With LDA, we obtain for a (0001) slab of Mg3YCu3 (P63/m, No. 176) (10.9 Å thin film) a workfunction of 3.35 eV.

With HSE06, we obtain for a (001)-oriented film of Cu2Al (~8 Å slab cut parallel to the {0001} planes of the hexagonal parent structure) a workfunction of 4.72 eV.

Calculations on the (110) surface of Y4HfN5 (I4/m) (5.3 Å film) with HSE12s yield a workfunction of 2.29 eV.

With PBEsol, we obtain for the (100) surface of Zr3TiN4 (I4/mmm) (9.0 Å film) a workfunction of 2.33 eV.

Calculations on a (100) slab of MnCo4Ni4 (I4/mmm, No. 139) (11.1 Å thin film) with HSE06 yield a workfunction of 3.90 eV.

With PBEsol, we obtain for a (101) film of Mg5Y (about 13 Å thick ({301} on the underlying tetragonal axes), with Cd for the outermost Mg) a workfunction of 3.82 eV.

Calculations on a (100) slab of AuSb (Pnma, No. 62) (12.3 Å thin film) with r2SCAN yield a workfunction of 4.39 eV.

With r2SCAN, we obtain for the (100) surface of Fe2Pd8Ag (C2/m) (6.6 Å film) a workfunction of 4.46 eV.

With BEEF-vdW, we obtain for a (100) slab of LaPtAlSi2 (I4mm, No. 107) (6.5 Å thin film) a workfunction of 4.11 eV.

Calculations on a (11-20)-oriented film of LiCeCu2P2 (thickness ≈ 8 Å, Lu substituted for the outermost Ce) with BEEF-vdW yield a workfunction of 3.92 eV.

With vdW-DF2, we obtain for a (110) slab of HfZrCoNi (Amm2, No. 38) (6.3 Å thin film) a workfunction of 3.73 eV.

With r2SCAN, we obtain for a (010) slab of La2In (Pnma, No. 62) (8.3 Å thin film) a workfunction of 3.19 eV.